α-molybdenum disilicide (I4/mmm), (110) surface plane, slab: large; BEEF-vdW, on RPBE's structures; BEEF-vdW adsorption energy of CO: -1.70 eV
AlMo2B2 (I-4m2), (001) surface plane, slab: large; BEEF-vdW, on RPBE's structures; BEEF-vdW adsorption energy of CO: -1.51 eV
Zr3Sn2C2 (R-3m), (0001) surface, slab: large; BEEF-vdW, on RPBE's structures; BEEF-vdW adsorption energy of CO: -0.19 eV